Calculated properties

Within r²SCAN, quasi-harmonic to first order, BeGaBO4 [R-3] is found to have a mean linear thermal expansion coefficient at room temperature from r2SCAN of 2.8 10⁻⁶/K, a r2SCAN average linear TEC in the range 300–1000 K of 5.2 10⁻⁶/K, a mode-averaged Grüneisen parameter at room temperature calculated with the r²SCAN functional of 0.52 and an αV BT (300 K, r²SCAN) of 1.40 MPa/K.
thorium nitride fluoride [R-3m] was studied in r²SCAN, quasi-harmonic to first order, where its mean linear thermal expansion coefficient at room temperature from r2SCAN equals 10.0 10⁻⁶/K, its r2SCAN average linear TEC in the range 300–1000 K equals 10.9 10⁻⁶/K, its mode-averaged Grüneisen parameter at room temperature calculated with the r²SCAN functional equals 1.93, its αV BT (300 K, r²SCAN) equals 4.25 MPa/K, its linear thermal expansion coefficient along the a axis at room temperature (r2SCAN) equals 8.0 10⁻⁶/K and its coefficient of thermal expansion αb in the b direction at room temperature calculated with r2SCAN equals 8.0 10⁻⁶/K.
Within r²SCAN, quasi-harmonic to first order, Ba7Cl2F12 [P-6] is found to have a mean linear thermal expansion coefficient at room temperature from r2SCAN of 22.3 10⁻⁶/K, a mode-averaged Grüneisen parameter at room temperature calculated with the r²SCAN functional of 1.89 and an αV BT (300 K, r²SCAN) of 3.75 MPa/K.
Within r²SCAN, quasi-harmonic to first order, zinc-blende ZnSe is found to have a mean linear thermal expansion coefficient at room temperature from r2SCAN of 7.9 10⁻⁶/K, a r2SCAN average linear TEC in the range 300–1000 K of 8.4 10⁻⁶/K, a mode-averaged Grüneisen parameter at room temperature calculated with the r²SCAN functional of 0.88 and an αV BT (300 K, r²SCAN) of 1.52 MPa/K. Measurements on it find a linear thermal expansion coefficient of 7.7 10⁻⁶/K (zincblende, 300 K) and a Grüneisen parameter of 0.75 (high-temperature value, thermal expansion).
praseodymium scandium oxide [Pnma] was studied in r²SCAN, quasi-harmonic to first order, where its mean linear thermal expansion coefficient at room temperature from r2SCAN equals 7.4 10⁻⁶/K, its r2SCAN average linear TEC in the range 300–1000 K equals 8.7 10⁻⁶/K, its mode-averaged Grüneisen parameter at room temperature calculated with the r²SCAN functional equals 1.48, its αV BT (300 K, r²SCAN) equals 3.72 MPa/K, its linear thermal expansion coefficient along the a axis at room temperature (r2SCAN) equals 4.0 10⁻⁶/K and its coefficient of thermal expansion αb in the b direction at room temperature calculated with r2SCAN equals 8.5 10⁻⁶/K.
Within r²SCAN, quasi-harmonic to first order, Cu3Mg2SbO6 [R-3c] is found to have a mean linear thermal expansion coefficient at room temperature from r2SCAN of 7.0 10⁻⁶/K, a r2SCAN average linear TEC in the range 300–1000 K of 8.7 10⁻⁶/K, a mode-averaged Grüneisen parameter at room temperature calculated with the r²SCAN functional of 0.92 and an αV BT (300 K, r²SCAN) of 2.45 MPa/K.
Cs2HgPdF6 [Fm-3m] was studied in r²SCAN, quasi-harmonic to first order, where its mean linear thermal expansion coefficient at room temperature from r2SCAN equals 14.6 10⁻⁶/K, its r2SCAN average linear TEC in the range 300–1000 K equals 15.6 10⁻⁶/K, its mode-averaged Grüneisen parameter at room temperature calculated with the r²SCAN functional equals 1.31 and its αV BT (300 K, r²SCAN) equals 2.81 MPa/K.
Within r²SCAN, quasi-harmonic to first order, HoTm6S8 [Fm-3m] is found to have a mean linear thermal expansion coefficient at room temperature from r2SCAN of 10.2 10⁻⁶/K, a r2SCAN average linear TEC in the range 300–1000 K of 10.8 10⁻⁶/K, a mode-averaged Grüneisen parameter at room temperature calculated with the r²SCAN functional of 1.55 and an αV BT (300 K, r²SCAN) of 2.82 MPa/K.
Within r²SCAN, quasi-harmonic to first order, ScAl3Se6 [P-31c] is found to have a mean linear thermal expansion coefficient at room temperature from r2SCAN of 11.9 10⁻⁶/K, a r2SCAN average linear TEC in the range 300–1000 K of 12.5 10⁻⁶/K, a mode-averaged Grüneisen parameter at room temperature calculated with the r²SCAN functional of 0.41 and an αV BT (300 K, r²SCAN) of 0.46 MPa/K.
Li3Cu2Zn4 [P-3m1] was studied in r²SCAN, quasi-harmonic to first order, where its mean linear thermal expansion coefficient at room temperature from r2SCAN equals 23.8 10⁻⁶/K, its mode-averaged Grüneisen parameter at room temperature calculated with the r²SCAN functional equals 1.74 and its αV BT (300 K, r²SCAN) equals 5.00 MPa/K.
Within r²SCAN, quasi-harmonic to first order, BaLaOF3 [P4/nmm] is found to have a mean linear thermal expansion coefficient at room temperature from r2SCAN of 15.9 10⁻⁶/K, a r2SCAN average linear TEC in the range 300–1000 K of 16.9 10⁻⁶/K, a mode-averaged Grüneisen parameter at room temperature calculated with the r²SCAN functional of 1.91 and an αV BT (300 K, r²SCAN) of 4.00 MPa/K.
Within r²SCAN, quasi-harmonic to first order, MgZr(BO3)2 [R-3] is found to have a mean linear thermal expansion coefficient at room temperature from r2SCAN of 6.4 10⁻⁶/K, a r2SCAN average linear TEC in the range 300–1000 K of 8.0 10⁻⁶/K, a mode-averaged Grüneisen parameter at room temperature calculated with the r²SCAN functional of 1.03 and an αV BT (300 K, r²SCAN) of 2.69 MPa/K.
CaPdO3 [Cmcm] was studied in r²SCAN, quasi-harmonic to first order, where its mean linear thermal expansion coefficient at room temperature from r2SCAN equals 8.2 10⁻⁶/K, its r2SCAN average linear TEC in the range 300–1000 K equals 9.8 10⁻⁶/K, its mode-averaged Grüneisen parameter at room temperature calculated with the r²SCAN functional equals 1.35 and its αV BT (300 K, r²SCAN) equals 3.78 MPa/K.
NiAl3 [Pnma] was studied in r²SCAN, quasi-harmonic to first order, where its mean linear thermal expansion coefficient at room temperature from r2SCAN equals 11.6 10⁻⁶/K, its r2SCAN average linear TEC in the range 300–1000 K equals 12.7 10⁻⁶/K, its mode-averaged Grüneisen parameter at room temperature calculated with the r²SCAN functional equals 1.65 and its αV BT (300 K, r²SCAN) equals 4.23 MPa/K.
monoclinic aluminium niobate was studied in r²SCAN, quasi-harmonic to first order, where its mean linear thermal expansion coefficient at room temperature from r2SCAN equals 3.4 10⁻⁶/K, its r2SCAN average linear TEC in the range 300–1000 K equals 4.8 10⁻⁶/K, its mode-averaged Grüneisen parameter at room temperature calculated with the r²SCAN functional equals 0.78, its αV BT (300 K, r²SCAN) equals 1.92 MPa/K, its linear thermal expansion coefficient along the a axis at room temperature (r2SCAN) equals 3.1 10⁻⁶/K and its coefficient of thermal expansion αb in the b direction at room temperature calculated with r2SCAN equals 2.5 10⁻⁶/K.
BaYbF4 [I41/amd] was studied in r²SCAN, quasi-harmonic to first order, where its mean linear thermal expansion coefficient at room temperature from r2SCAN equals 20.3 10⁻⁶/K, its mode-averaged Grüneisen parameter at room temperature calculated with the r²SCAN functional equals 1.89 and its αV BT (300 K, r²SCAN) equals 4.30 MPa/K.